- Ta$_3$W$_4$Cr [P4/mmm], Mn$_{Cr}$, 1 out of 4: r²SCAN lattice parameter a 3.174 angstrom, unit-cell edge length c 12.72 angstrom, average distance from the impurity site to the 8 nearest atoms 2.670 angstrom, atomic volume change ΔΩ/Ω$_0$ -0.096 %
- Ba$_5$In$_4$S$_7$Te$_4$ [Imm2], Sr$_{Ba}$ (site 1 of 3), with 20% strontium: HSE lattice parameter a 4.364 angstrom, b-axis lattice constant 39.41 angstrom, unit-cell edge length c 7.365 angstrom, average distance from the impurity site to the 6 nearest atoms 3.157 angstrom, atomic volume change ΔΩ/Ω$_0$ -1.761 %
- Sr$_2$Cu$_4$AlGe$_3$ [P$\bar{4}$m2]: r²SCAN lattice parameter a 4.194 angstrom, unit-cell edge length c 10.43 angstrom
- ordered GaP$_{0.5}$Sb$_{0.5}$ [Cm]: HSE lattice parameter a 13.55 angstrom, b-axis lattice constant 4.100 angstrom, unit-cell edge length c 7.112 angstrom, theoretical density 4.989 g/cm3, mean NN distance 2.441 angstrom, lattice angle β of the conventional cell 100.0 degrees
- B2 MoW [Pm-3m], Pb substituting for Mo, 12.5% Pb: r²SCAN lattice parameter a 3.186 angstrom, average distance from the impurity site to the 8 nearest atoms 2.835 angstrom, atomic volume change ΔΩ/Ω$_0$ 2.633 %
- RbO$_4$I [I4$_1$/a]: HSE lattice parameter a 6.003 angstrom, unit-cell edge length c 13.13 angstrom, theoretical density 3.878 g/cm3, mean NN distance 1.961 angstrom, minimum distance between any two atoms 1.760 angstrom; vs observed: a = 5.886, c = 12.964 Å (scheelite type), density 3.918 g/cm³ (tetragonal, given as specific gravity)
- ordered Sc$_2$Te$_{0.5}$Se$_{0.5}$ [P2$_1$/m], Mo$_{Sc}$ (11-fold site), 1 out of 16: GGA-PBEsol lattice parameter a 6.091 angstrom, b-axis lattice constant 5.698 angstrom, unit-cell edge length c 7.538 angstrom, average distance from the impurity site to the 11 nearest atoms 2.968 angstrom, atomic volume change ΔΩ/Ω$_0$ -2.257 %
- La2Zn3Al6 [P31m], Hf substituting for La, 1 in 6: r²SCAN lattice parameter a 7.708 angstrom, unit-cell edge length c 4.194 angstrom, average distance from the impurity site to the 15 nearest atoms 3.235 angstrom, atomic volume change ΔΩ/Ω$_0$ -2.791 %